[MEAM (force field)] Co₂Fe₃Mn₆Ni (space group Cm, no. 8), +1% (001) biaxial strain: strain-induced change in total energy = 1.422 meV/atom, mean in-plane stress σ_∥ (positive = tensile) = 1.875 GPa
[r2SCAN] GeN₄O₂SnTi₈ (space group Imm2, no. 44), -3.6% (001) biaxial strain (remark: doubtful): strain-induced change in total energy = 38.95 meV/atom
[PET-OMAD-S (machine-learned potential)] Au₂Nb₃ (space group I4/mmm, no. 139), -3% uniaxial deformation along [001]: strain-induced change in total energy = 9.949 meV/atom, stress along the uniaxial loading direction (positive for tension) = -6.352 GPa
[r2SCAN+rVV10] NiAs-type BaO (space group P63/mmc), -1.6% biaxial strain in the (11-20) plane: strain-induced change in total energy = 4.728 meV/atom, mean in-plane stress σ_∥ (positive = tensile) = -2.147 GPa
[PBEsol] AsGa₅InSb₅ (space group P3m1, no. 156), ε = +2.4% along [0001], all other strain components zero: strain-induced change in total energy = 4.823 meV/atom, stress along the uniaxial loading direction (positive for tension) = 2.408 GPa
[PET-OMAD-S (machine-learned potential)] HgPb₅Se₆ (space group C2/m, no. 12), -1.5% (001) biaxial strain: strain-induced change in total energy = 1.972 meV/atom, mean in-plane stress σ_∥ (positive = tensile) = -0.796 GPa
[PET-OMat-S (machine-learned potential)] Al₆Fe₅Mn (space group P4/mmm, no. 123), sheared by +3.38% between the [110] and [001] axes: strain-induced change in total energy = 5.636 meV/atom, shear stress = 4.426 GPa
[PET-OMAD-S (machine-learned potential)] BiCo₂MgO₆ (space group R3, no. 146), -2% (0001) biaxial strain: strain-induced change in total energy = 8.917 meV/atom, mean in-plane stress σ_∥ (positive = tensile) = -7.206 GPa
[r2SCAN] Y4HfRh5 (space group P4/mmm), +1% uniaxial strain along [001] (remark: doubtful): strain-induced change in total energy = 0.910 meV/atom
[SevenNet-0 (machine-learned potential)] BaCoO2 (space group Cmme), +1.5% biaxial strain in the (010) plane, other dimensions held: strain-induced change in total energy = 4.346 meV/atom, mean in-plane stress σ_∥ (positive = tensile) = 2.859 GPa
[PET-MAD-S 1.6 (machine-learned potential)] rhombohedral double perovskite Ba₂BiO₆Sb, -1% (0001) biaxial strain: strain-induced change in total energy = 2.122 meV/atom, mean in-plane stress σ_∥ (positive = tensile) = -2.154 GPa
[MACE-MPA-0 (machine-learned potential)] C₅Si₂Ti₂V (space group P3m1, no. 156), +3% (112̄0) biaxial strain, out-of-plane dimension fixed: strain-induced change in total energy = 20.24 meV/atom, mean in-plane stress σ_∥ (positive = tensile) = 8.802 GPa
[MEAM (force field)] cubic AlPt₃, +1% (111) biaxial strain: strain-induced change in total energy = 3.268 meV/atom, mean in-plane stress σ_∥ (positive = tensile) = 3.530 GPa
[PBEsol] Zn2GeO4 (space group R-3), -3% uniaxial strain along [0001]: strain-induced change in total energy = 6.193 meV/atom, stress along the uniaxial loading direction (positive for tension) = -4.934 GPa
[MACE-MPA-0 (machine-learned potential)] B20 CrGe (space group P213), -3% biaxial strain in the (001) plane: strain-induced change in total energy = 23.82 meV/atom, mean in-plane stress σ_∥ (positive = tensile) = -9.736 GPa
[GFN1-xTB (tight binding)] In2AsP (space group P4/mmm), +0.75% shear strain between [001] and [110]: strain-induced change in total energy = 0.030 meV/atom, shear stress = 0.071 GPa